When SrGeS2 [P4/mmm] is calculated with GGA-PBEsol, the elastic constant C13 is 18.49 GPa, the elastic constant C33 is 150.9 GPa, the elastic constant C44 is 18.97 GPa, the Poisson's ratio (Hill average) is 0.265, the longitudinal speed of sound in a polycrystal is 5.180 km/s and the transverse speed of sound in a polycrystal is 2.930 km/s.
We ran LDA on tetragonal Co2MnNi4Pt [P4/mmm, tetragonal] and found that its elastic constant C13 is 175.7 GPa, its elastic constant C33 is 330.6 GPa, its elastic constant C44 is 153.0 GPa, its largest spin moment on one atom is 2.457 μB, its magnetocrystalline anisotropy (positive for an easy axis) is -0.635 meV/atom and its magnetocrystalline anisotropy per volume (positive for an easy axis) is -9.415 MJ/m³.
When Fe3GaZn2 [P4/mmm] is calculated with LDA (remark: doubtful: it relaxed to a cell whose proportions differ from the given one's by over 8%), the elastic constant C13 is 185.7 GPa, the elastic constant C33 is 218.1 GPa, the elastic constant C44 is 149.8 GPa, the largest spin moment on one atom is 1.878 μB, the magnetocrystalline anisotropy (positive for an easy axis) is 0.016 meV/atom and the magnetocrystalline anisotropy per volume (positive for an easy axis) is 0.221 MJ/m³.
When tetragonal NbTlZn2 [P4/mmm, tetragonal] is calculated with r²SCAN, the elastic constant C13 is 75.12 GPa, the elastic constant C33 is 191.2 GPa, the elastic constant C44 is 67.50 GPa, the Poisson's ratio (Hill average) is 0.270, the longitudinal speed of sound in a polycrystal is 4.502 km/s and the transverse speed of sound in a polycrystal is 2.528 km/s.
We ran GGA-PBEsol on rhombohedral GaPSi [R3m, rhombohedral] and found that its elastic constant C13 is 37.07 GPa, its elastic constant C33 is 193.0 GPa, its elastic constant C44 is 46.28 GPa, its Poisson's ratio (Hill average) is 0.236, its Vickers hardness (empirical estimate) is 8.352 GPa and its longitudinal speed of sound in a polycrystal is 6.716 km/s.
When tetragonal CdNi8 [I4/mmm, tetragonal] is calculated with GGA-PBEsol, the elastic constant C13 is 165.7 GPa, the elastic constant C33 is 270.7 GPa, the elastic constant C44 is 119.8 GPa, the largest spin moment on one atom is 0.549 μB, the Poisson's ratio (Hill average) is 0.316 and the longitudinal speed of sound in a polycrystal is 5.713 km/s.
When Mg2Hg3ZnS6 [P3m1] is calculated with GGA-PBEsol, the elastic constant C13 is 44.36 GPa, the elastic constant C33 is 100.7 GPa, the elastic constant C44 is 14.93 GPa, the Poisson's ratio (Hill average) is 0.369, the longitudinal speed of sound in a polycrystal is 3.963 km/s and the transverse speed of sound in a polycrystal is 1.805 km/s.
When MgCdZn2O4 [R3m] is calculated with GGA-PBEsol, the elastic constant C13 is 89.24 GPa, the elastic constant C33 is 225.0 GPa, the elastic constant C44 is 24.77 GPa, the Poisson's ratio (Hill average) is 0.381, the longitudinal speed of sound in a polycrystal is 5.581 km/s and the transverse speed of sound in a polycrystal is 2.444 km/s.